Computed values

reaction Sc(CH3NC(CH3)NCH2)(Me-amd)2* → Sc(Me-amd)2* + CH3NC(CH3)NCH2* on Al/Sc-terminated Al3Sc(111), Me-amd: N,N'-dimethylacetamidinate | rev-vdW-DF2 (remark: the barrier may be too low, as DFT didn't follow the whole path) | Sc-N distance in the transition state (breaking bond): 3.10 Å | magnitude of the transition state's imaginary frequency (rigid slab): 23 cm-1 | net Bader charge on the adsorbate in the transition state: -1.43 e | zero-point correction to the forward barrier: 0.01 eV